the (010) orthorhombic CrRh$_2$ surface (space group Cmcm) (d$_{slab}$ = 6.8 Å) was studied in HSE12s, where its calculated bandgap equals 0.00 eV. A neutral vacant Hf site (site 3 of 6) in rhombohedral Hf$_6$ZrCN$_6$ (space group R3m) (42-atom host supercell) was studied in GGA-PBEsol, where its density of states within about 0.4 eV of the Fermi energy equals 0.240 states/eV per atom. Within GGA-PBEsol, the (100) orthorhombic NiCu surface (space group Pnma) (d$_{slab}$ = 10.5 Å) is found to have a density of states within about 0.2 eV of the Fermi energy of 1.260 states/eV per atom and a largest atomic spin magnetic moment of 0.535 Bohr magnetons. A Se substitutional on Te (next to 3 Sb) in monoclinic BiSb$_3$Te$_3$ (space group C2/m) (1 in every 18 substituted) was studied in HSE06+D3(BJ), where its calculated energy of the lowest unoccupied state relative to the highest occupied state equals 0.152 eV. HfMoSi (space group Pnma) was studied in AM05, where its density of states within about 0.4 eV of the Fermi energy equals 0.455 states/eV per atom. Within r²SCAN+rVV10, a Rh substitutional on Ta in θ-TaN (space group P$\bar{6}$m2) (1 in every 18 substituted) is found to have a density of states within about 0.4 eV of the Fermi energy of 0.086 states/eV per atom. Within EAM (force field), orthorhombic Fe$_6$PdNi$_5$ (space group Cmmm) is found to have a lowest zone-center optical phonon frequency (negative if imaginary) of 122.3 cm-1. MgHg2Se3 (space group Imm2) was studied in r²SCAN, where its reciprocal of the direction-averaged inverse hole effective mass equals 0.163 m0.